DFT results

a free-standing (001) film of 6 cation layers cut from polar orthorhombic (Pca21) Hf0.5Zr0.5O2, polar axis c, Hf and Zr in alternate planes, with 1 HCl taken up on each face per 26 Å² cell, faces named by its polarization as cut by r²SCAN+rVV10 (remark: not checked against measurements; the film left that phase as it relaxed, and what it became depends on the search) => excess normal force per unit width per face along the 5.04 Å cell edge (positive in tension) -1.43 N/m, surface excess stress per side of the slab, at right angles to the 5.04 Å cell axis (negative if compressive) -0.23 N/m, excess shear stress abs(σ12) per slab surface (axis 1 along the 5.04 Å lattice vector) 1.77 N/m